Simulation summary

Calculations on HfZr3 [P-6m2] with SevenNet-0 (machine-learned potential) yield a volume of 23.2 Å³ per atom.